Calculated properties

| formula | space group | system | theory | remark | result |
|---|---|---|---|---|---|
| ZnTe | F-43m | (110) surface, 17.2 Å film | GGA-PBEsol | - | average nearest-neighbor distance 2.599 Å; distance between the top and bottom atomic planes of the slab 15.41 Å; smallest interatomic separation 2.569 Å |
| cubic I6PtRb2 | - | (111) facet, thickness t = 6.4 Å | r²SCAN | - | conduction band minimum below the vacuum level 4.61 eV |
| L12 Ag3In | - | (111) facet, thickness t = 4.9 Å | GGA-PBE | doubtful | mean density of states in a window of roughly ±0.2 eV centred on EF 0.321 states/eV per atom |
| HfO4Zr | P-4m2, no. 115 | N_O defect (next to 2 Hf), substituted fraction x = 1/16 | optB88-vdW | - | net μ_spin per cell 1 μB; max. atomic spin moment ms 0.549 μB |
| HfS2Se2Zr | - | freestanding sheet | GGA-PBEsol | - | VBM depth below vacuum 5.72 eV |
| Al3As2GaIn4P6 | Pm, no. 6 | - | MACE-MPA-0+D3(BJ) (machine-learned potential) | - | cell volume per atom 23.5 Å^3/atom |
| AlCo2Si2 | P-3m1, no. 164 | - | r²SCAN | - | mean density of states in a window of roughly ±0.2 eV centred on EF 0.294 states/eV per atom |
| HfS2Se2Sn | P2/m, no. 10 | - | DFT-LDA | - | mean density of states in a window of roughly ±0.2 eV centred on EF 0.215 states/eV per atom |